r2SCAN meta-GGA predicts that Ac(NO3)2Br (space group C2/c) has a volume of 16.0 Å³/atom. r2SCAN meta-GGA predicts that Ni5Si3 (space group C2/c, no. 15) has an optical absorption per unit volume of a small spherical particle in water between 400 and 700 nm of 23 μm²/μm³ and an optical absorption per unit volume of a small spherical particle in water between 700 and 1350 nm of 5.5 μm²/μm³. r2SCAN meta-GGA predicts that Ti3CO (space group C2/c, no. 15) has a second-order elastic constant C11 of 334 GPa, a second-order elastic constant C12 of 127 GPa, a second-order elastic constant C13 of 110 GPa, a second-order elastic constant C22 of 332 GPa, a second-order elastic constant C23 of 114 GPa and a second-order elastic constant C33 of 319 GPa. r²SCAN+rVV10 gives Ba2IrS (space group P21/m) a mean Bader atomic volume of barium of 28.2 Å3, a mean Bader atomic volume of iridium of 33.2 Å3 and a mean Bader atomic volume of sulfur of 34.2 Å3. r²SCAN+U gives In3NpF7 (space group Cm, no. 8) a mean Bader effective charge QB of In of 0.90 e, a mean Bader effective charge QB of Np of 2.78 e and a mean Bader effective charge QB of F of -0.78 e. r2SCAN meta-GGA predicts that Ca2Cd3O5 (space group C2/m, no. 12) has a mean Bader effective charge QB of Ca of 1.55 e, a mean Bader effective charge QB of Cd of 1.21 e and a mean Bader effective charge QB of O of -1.35 e. r2SCAN meta-GGA predicts that MoCoNi2 (space group I-4m2, no. 119) has an interband part of Im ε(ω) at a photon energy of 3 eV of 29 and an interband part of Im ε(ω) at a photon energy of 5 eV of 7.3. r2SCAN meta-GGA predicts that Nb8W2Mo (space group C2/m) has a ρλ along the worst axis of 7.79 ×10⁻¹⁶ Ω m².